| formula | space group | case | functional | result | experimental value |
|---|---|---|---|---|---|
| Co2NiCu2 | Immm | - | GGA-PBEsol | net magnetic moment μ 0.71 Bohr magnetons per atom | - |
| AgI | I-4m2 | neutral Li_i, under +3% of biaxial strain in the (001) plane, 32-atom cell | HSE | computed widest band gap in the vicinity of the Fermi level 1.777 eV; computed occupied-unoccupied gap 0.000 eV | undoped AgI (cubic): band gap 2.8 eV |